Computed values

Task: estimate the HSE06 result for a neutral native In interstitial (In_i) in rhombohedral In4Rh3 in No. 166 (supercell of 28 atoms).
Answer: electronic density of states near the Fermi level (within about 0.4 eV) 0.264 states/eV per atom

Q: What does r2SCAN give for tetragonal BiPd2Ag in No. 123 (remark: doubtful)?
A: The electronic density of states near the Fermi level (within about 0.4 eV) is 0.394 states/eV per atom.

Q: What does mBEEF give for a neutral Cu vacancy in Sr3Au4Cu2 in C2/m (27-atom cell)?
A: The electronic density of states near the Fermi level (within about 0.4 eV) is 0.379 states/eV per atom.

Task: estimate the HSE06 result for monoclinic NiPtZr2Ge4 in No. 6.
Answer: electronic density of states near the Fermi level (within about 0.4 eV) 0.329 states/eV per atom

Q: What does HSE06 give for a neutral missing Ta atom (VTa) (site 2 of 2) in orthorhombic MoWTaP3 in No. 25 (supercell of 48 atoms)?
A: The electronic density of states near the Fermi level (within about 0.4 eV) is 0.304 states/eV per atom.

Task: estimate the rev-vdW-DF2 result for tetragonal CoFeBaP2 in No. 119.
Answer: electronic density of states near the Fermi level (within about 0.4 eV) 0.577 states/eV per atom

Q: What does BEEF-vdW give for neutral antisite Au on the Sb sublattice (AuSb) in trigonal SnAuPd2Sb in No. 156 (supercell of 30 atoms)?
A: The electronic density of states near the Fermi level (within about 0.4 eV) is 0.360 states/eV per atom.

Q: What does HISS give for triclinic TiZrTe3 in No. 2?
A: The electronic density of states near the Fermi level (within about 0.4 eV) is 0.162 states/eV per atom.